compound; symmetry; case; theory; remark; result
iridium; Fm3̄m; cleavage along a (111) plane doped with La at Ir sites, La areal density 3.91 nm⁻², i.e. 1 per 4 in-plane primitive cells, uncharged cell, interlayer spacing 2.22 Å at the cut; PBEsol on rescaled r2SCAN geometries; "not checked against measurements; may be of another magnetic state"; "rigid ΔW_sep per La atom (doped minus pure crystal) -1.71 eV; critical stress σ_c for rigid cleavage, estimated at the r²SCAN peak-stress opening 32.9 GPa; relative change in cohesive strength vs. the pure crystal (estimated at the r2SCAN peak-stress separation) -26.5 %"
HBr adsorbed on fluorinated hexagonal La2O3(0001), with 15.0 F per nm²; -; coverage 0.83 per nm², intact; rev-vdW-DF2//r2SCAN+rVV10; "not checked against measurements; one of several forms of this termination; the surface is metastable, as it has a lower form; at best metastable, as a reacted form is lower in r2SCAN+rVV10"; energy of adsorption, negative when adsorption is favorable -0.32 eV
amorphous phase of In-Ga-Zn-O with 10:1:1 cation stoichiometry; -; "O atom (bonded to 3 In and 1 Zn; 2.53 Å from the defect) at an O vacancy (charge +2; the missing O was bonded to 4 In; nearest metals In at 2.1 Å, In at 2.2 Å, In at 2.5 Å, In at 2.6 Å and Zn at 3.4 Å)"; HSE06 on r2SCAN geometries; "such values missed their lab check; a learned potential made the glass"; ¹⁷O quadrupolar coupling constant C_Q -3.37 MHz
the intermediate in the aqueous cleavage of the Sn-O bond of Sn(CH3)2(OH)-OSn(OH)2CH3 (a cluster model of a tin-oxo resist) by HF with H3O⁺; -; "3 further explicit waters, etchant at 1 mol/L, its parts already together, a path on which the metal first binds the new group; at this point: with the bond whole and a new group other than water on the metal"; B3LYP-D4/C-PCM; -; "internuclear distance of the scissile Sn–O bond to the leaving group 2.100 Å; length of the new Sn-F bond 2.100 Å; angle between the newly bound group and the leaving group at the reaction center 86 degrees"
hydroxylated α-Al2O3(0001), with 15.3 bridging OH per nm²; -; band of the O-H stretch of OH bonded to Mo (one mode per cell) at the reacting site after the step O-MoCl4* + H2O → O-MoCl3(OH)* + HCl (earlier: MoCl5 binds at O-H and loses Cl as HCl), 1.4 nm² cell; r2SCAN+rVV10; the product may have lower forms; "mean length of the bonds involved in the stretch 0.968 Å; k_∥ (Cartesian, interatomic, along the bond) 46.6 eV/Å²"
MoO₂I₂* → MoO₂I* + I* on Mo(111); -; -; harmonic transition-state theory on optB88-vdW//rev-vdW-DF2; "the same calculation in rev-vdW-DF2 missed its lab check on barriers; it probably has a faster way to split"; log10 of the reactive uptake coefficient per gas-surface collision at T = 300 °C 0.0
Al-terminated NiAl(100) with one Al atom in the surface plane replaced by In; -; -; RPBE on rescaled rev-vdW-DF2 geometries; "the same calculation in rev-vdW-DF2 missed its lab check on pure metals; the clean slab may be magnetic; run without spin, though it may be magnetic"; formation energy of substitutional In at the Al site relative to InH₃(g) − 3/2 H₂(g) and Al(s) -1.67 eV
nickel monosilicide; Pnma; freestanding (001) thin film (t = 1.11 nm), atomic layers: 16, termination: Si on Ni (both surfaces), as-cut outer layer spacing: 0.59 Å, adsorbate: Cl (ordered, top surface), coverage: 5.9 atoms/nm², temperature: 300 K, current direction: [010]; RPBE on rescaled r2SCAN geometries; not checked against measurements; "G_ball/W (ΔE_F = -0.2 eV) 7.73 G₀/nm; G_ball/W (ΔE_F = -0.1 eV) 8.14 G₀/nm; G_ball/W (ΔE_F = +0.1 eV) 7.72 G₀/nm; G_ball/W (ΔE_F = +0.2 eV) 7.66 G₀/nm"
freestanding anatase-phase (I41/amd) TiO₂ nanosheet with (101) faces and 6 cation layers; -; bare 2×1 supercell of 39 Å² with 1 Hf substituting for Ti, dopants at mid-film; PBEsol on r2SCAN+rVV10 geometries; not checked against measurements; "solution energy (taking up monoclinic HfO2 and giving off rutile TiO2) 0.522 eV per Hf; magnitude of the doping-induced change in the vacuum-level step 0.08 eV"
HfZrO4; Pc; Sc on Hf's site next to W on Hf's site, polar orthorhombic phase, Hf and Zr in alternate (001) planes, charge 0, spin 1/2, about C1 symmetry, nucleus: Sc with 7 O at 2.06 to 2.49 Å, part of the defect, 3.57 Å from the atom with the most spin; HSE06; transition-metal guests' couplings missed their lab check; "scandium-45 isotropic hyperfine constant -0.37 MHz; axial anisotropic part b of the scandium-45 hyperfine tensor (A∥ = a + 2b) 0.37 MHz"
P63mc AlN containing 3.0×10²¹ cm⁻³ of Sn_Al substitutional defects (6.25% of Al sites); -; periodic neutral impurities, r2SCAN lattice of the undoped host, spin-orbit coupling neglected; LAK on r2SCAN geometries; not checked against measurements; "total spin moment per impurity 1 μB; magnetisation projected onto the Sn atom 0.19 μB; magnetic moment on the atoms neighboring Sn 0.46 μB"
gaseous Cr(C6H6)(CO)2⁺; -; quartet, cation of: (benzene)dicarbonylchromium; ωB97X-D3(BJ); -; ZPE correction 3.291 eV
single Pd adatom on the uncovered anatase TiO₂(101) surface; -; -; HSE06+D3(BJ)//r2SCAN+rVV10; the same calculation in r2SCAN+rVV10 missed its lab check on metal adatoms; energy change on adsorbing an isolated atom on the surface (negative if bound) -1.398 eV
elemental silicon; Fd3̄m; B_Si at the vacancy-type Frank partial, Burgers vector 1/3⟨111⟩, line along ⟨110⟩, fault plane (111), core structure: 5/7 ring, with every atom fourfold, one defect per 15.4 Å of line; r²SCAN; -; "nearest-neighbor distance of B in bulk, q = -1 2.08 Å; q_Löwdin(B), bulk, defect charge -1 -0.76 e"
gaseous InH(NMe3); -; name: hydrido(trimethylamine)indium; binary-encounter-Bethe (BEB) theory on G0W0 levels//ωB97X-D3(BJ); not checked against measurements; electron energy at the ionization cross section maximum 70 eV
Si₀.₅Ge₀.₅(100) with OH and H coadsorbed at the Si and Ge sites, respectively, of every dimer, on alternate sides of the row; -; "surface O atom (bonded to H, Si and Ge; 1.4 Å below the adsorbate-free surface's top heavy atom) beside intact adsorbed RuO4, adsorbate coverage of 0.82 per nm²"; HSE06 ΔSCF on r2SCAN+rVV10 geometries; "its lab check passed, but had no case like this; one random arrangement of the alloy; at best metastable, as a reacted form is lower; a bond of the surface opens"; E_B(O 1s) (adsorbate-free surface E_vac = 0, calibrated to one experimental line) 537.30 eV
gas-phase protonolysis Ir(hfac)(CO)₂ + CH₃OH → Ir(CH₃O)(CO)₂ + Hhfac; -; Hhfac: hexafluoroacetylacetone (enol), hfac: hexafluoroacetylacetonate; collision-limit rate theory on ωB97M-V//ωB97X-D3(BJ); "this method missed its lab check on rates; no saddle was found, and the real rate may be far lower"; "log10 of an upper limit on the rate constant (cm³ molecule⁻¹ s⁻¹) at 100 °C in the high-pressure limit -28.9; log10 of an upper limit on the rate constant (cm³ molecule⁻¹ s⁻¹) at 200 °C in the high-pressure limit -24.3; log10 of an upper limit on the rate constant (cm³ molecule⁻¹ s⁻¹) at 300 °C in the high-pressure limit -21.3; log10 of an upper limit on the rate constant (cm³ molecule⁻¹ s⁻¹) at 400 °C in the high-pressure limit -19.2"
a-In-Zn-O (cation ratio In:Zn = 2:1); -; O atom (neighbours Zn at 1.98 Å (which has 4 O), In at 2.11 Å (5 O), Zn at 2.14 Å (4 O), In at 2.19 Å (5 O)), no defects, quench #8, broadening = 1 eV, energy calibrated to expt. ZnO peak; r2SCAN with half a core hole; "such values missed their lab check; a learned potential made the glass"; "O K-edge onset energy (σ = 0.25 Mb) 531.35 eV; centroid energy of the O K-edge absorption spectrum between 528 and 548 eV 538.20 eV; O K-edge XANES peak energy (peak 1 of 3) 534.1 eV; hν at the 2nd of 3 O K-edge absorption maxima 536.6 eV; E_peak (O K-edge absorption, peak 3 of 3) 540.1 eV"
wurtzite aluminium nitride; P6₃mc; B–N defect pair (B_Al–Nᵢ), charge +2, Cs symmetry, local vibrational mode: the 2nd highest of 5; r²SCAN; -; "kinetic energy distribution (KED) fraction for the B atom in the defect 0.64; proportion of the vibrational mode's kinetic energy carried by an N neighbour 1.47 Å away from the B of the defect (greater share of 2 such neighbours) 0.16; fraction of the mode's kinetic energy on an N atom 1.47 Å from the defect's B (smaller fraction of 2 such atoms) 0.16; angle between the c axis and the displacement of the defect B atom 90 degrees"
c-BN; -; Cu on B's site, charge 0, spin 1, about C2v symmetry, nucleus: B with 4 N at 1.53 to 1.57 Å, 2.65 Å from the atom with the most spin, mean of 4 alike; DD-PBE0 on HSE06 geometries; -; "¹¹B Fermi contact term A_iso -5.57 MHz; ¹¹B anisotropic hyperfine constant b (A∥ = a + 2b) 0.98 MHz; e²qQ/h for ¹¹B -0.21 MHz; spin-up minus spin-down electron count in the atom's Voronoi cell -0.003 electrons"
wurtzite gallium mononitride; -; Ca–Fe defect pair (CaGa–FeGa), charge +1, spin 5/2, about Cs symmetry, nucleus: Ga with 4 N at 1.94 to 1.97 Å, 3.17 Å from the atom with the most spin, mean of 2 alike; r2SCAN on HSE06 geometries; the ground state is unsure; "⁶⁹Ga quadrupolar coupling constant C_Q 8.00 MHz; spin-up minus spin-down electron count in the atom's Voronoi cell 0.009 electrons"
6-atom iridium cluster on the α-cristobalite SiO₂(101) surface functionalized with 4.9 NH₂ groups per nm²; -; lowest-energy structure found, unreacted with the surface; r2SCAN+rVV10; "this method missed its lab check; may include a change of the surface itself; includes a change of depth between the clusters; rests on an intact structure that is metastable against reacting with the surface; the surface is metastable, as it has a lower form"; E_4 + E_2 − E_N (adsorbed clusters, N the total number of atoms) 3.68 eV
wolfram; Pm3̄n; A15 crystal, stretched in the [110] direction, cell otherwise free to relax; r²SCAN; past the first instability in r2SCAN; "strain perpendicular to both the pulling direction and [001] at 17.5% axial extension -7.1 %; strain perpendicular to both the pulling direction and [001] at 20% axial extension -8.1 %; strain perpendicular to both the pulling direction and [001] at 22.5% axial extension -9.2 %; strain perpendicular to both the pulling direction and [001] at 25% axial extension -10.5 %"
H-terminated 4H-SiC(0001̄) (one H per surface C atom); -; etch step (*Si)3CH + CF3(g) → (*Si)3C• + CHF3(g) (CF3• taking H), cell area 0.98 nm²; RPBE//r2SCAN+rVV10; "r2SCAN+rVV10 missed its lab check on barriers; on the hexagonally stacked one of this polytype's two terraces; semilocal DFT tends to lower or remove radicals' barriers"; "activation energy from the adsorbed state 0.17 eV; TS energy relative to isolated reactants 0.27 eV; reverse activation barrier with respect to the adsorbed final state 0.59 eV; effective activation energy E_a,eff (largest rise from any state to any subsequent state, desorption included) 0.27 eV"
fourth transition state (TS4) of water attack on the Si-O bond of the SiO₂ model cluster Si(OH)₂F-OSiH₃ in aqueous solution; -; "6 further explicit waters, in pure water, associative path; at this point: Si-O breaks"; ωB97M-V/SMD//B3LYP-D4; -; "Wiberg bond index (WBI) for the Si-O bond to the departing group 0.23; IAO charge on the central Si atom 1.94 e; partial charge on the leaving oxygen from intrinsic atomic orbital analysis -0.86 e"
baddeleyite (zirconium(IV) oxide); -; N–F defect pair (N_O–Fᵢ), charge -1, spin 1/2, on the O site with 3 Zr at a mean 2.09 Å, about C1 symmetry, nucleus: Zr with 6 O at 2.08 to 2.32 Å, 1 N at 2.12 Å and 1 F at 2.28 Å, 2.12 Å from the atom with the most spin; HSE06; this charge is never the stable one; "spin-up minus spin-down electron count in the atom's Voronoi cell 0.006 electrons; site-projected net spin of s character (PAW sphere) 0.001 electrons; atomic p spin population ρ_p (PAW sphere) 0.001 electrons; d contribution to the site's PAW-sphere spin magnetisation 0.003 electrons; N_f↑ − N_f↓ in the atom's PAW sphere 0.001 electrons"
aqueous-phase rupture of the Si-H bond of the Si model Si(SiH₃)₂(OH)-H by HF accompanied by H₃O⁺; -; associative mechanism, not the lowest pathway located, 3 additional explicit waters, preformed etchant complex at 1 mol/L; ωB97M-V/SMD//B3LYP-D4; this method missed its lab check; activation free energy at 25 °C (largest rise from the reactants or any earlier minimum) 72.6 kJ/mol
Zr-doped 2H-MoS₂ (P63/mmc, 12.5% of Mo sites substituted, 2.3×10²¹ cm⁻³); -; layered bulk, neutral dopants in a periodic supercell, undoped r2SCAN+rVV10 lattice parameters, without SOC; HSE06 on r2SCAN+rVV10 geometries; "not checked against measurements; its carriers are neither clearly free nor bound"; "conduction band edge shift ΔE_c on doping (lowest split level) 0.053 eV; CB-edge spectral weight in the lowest split level 40 %; ΔE of the second-lowest split CBM level (doped minus undoped) 0.116 eV; spectral weight of the second-lowest sublevel of the split CBM 27 %; energy shift upon doping of the third-lowest level of the split conduction band minimum 0.219 eV; weight of the third-lowest level split from the CBM 18 %"
rutile germanium(IV) oxide; -; Os on the Ge site (OsGe), N↑ − N↓ equivalent to 3 μB at q = +1 and 2 μB at q = 0; HSE06 + one-dimensional multiphonon theory; "the spin is unsure; other routes probably dominate; such values missed their lab check badly, and real capture can be far faster"; "electron capture cross-section σ_n at 300 K via direct multiphonon emission, defect charge q = +1 before capture 3.9e-20 cm²; electron capture cross-section σ_n at 150 K via direct multiphonon emission, defect charge q = +1 before capture 3.9e-20 cm²; electron capture cross-section σ_n at 450 K via direct multiphonon emission, defect charge q = +1 before capture 8e-20 cm²; direct multiphonon electron capture coefficient at 300 K for the defect in charge state +1 8.8e-13 cm³/s; E_σ for electron capture near 300 K, initial charge state q = +1 0.03 eV; σ_p (direct multiphonon, 300 K, q = 0) 5.8e-23 cm²"
H_Ti defect at a depth of 1.0 Å in Si-terminated C49-TiSi₂(021); -; axes a < c < b, H sits at the side of the vacancy, whose formation is included; rev-vdW-DF2; "the real surface would probably be partly covered by its own adatoms; metastable, as the impurity lies lower away from the site"; "vertical position of H above the clean surface's outermost atoms 0.20 Å; displacement Δr of H from its nominal lattice site 2.28 Å; nearest-neighbor H–Si distance 1.77 Å; nearest-neighbor H–Ti distance 1.95 Å; H Bader charge -0.44 e; max. host atom displacement 0.16 Å"
the gas-phase dissociative electron attachment e⁻ + SbCl3(NMe3) → SbCl2(NMe3) + Cl⁻; -; -; B2GP-PLYP-D3(BJ)//ωB97X-D3(BJ); not checked against measurements; 0 K thermochemical threshold energy -0.04 eV
clean (001) facet of m-WO₃; -; "etch step *W + *OH + HF(g) → *W-F + H2O(g) (HF turning OH into H2O; once the site has reacted with 1 HF), 1.08 nm² supercell"; HSE06-D3(BJ)//r2SCAN+rVV10; not checked against measurements; "adsorption energy E_ads prior to reaction, with negative values for exothermic adsorption -0.49 eV; net reaction energy including product desorption, relative to the separated reactants 1.37 eV; E_rxn at the best site found, isolated reactants to isolated products 0.09 eV; ΔE from separated reactants to adsorbed products, prior to desorption -0.66 eV"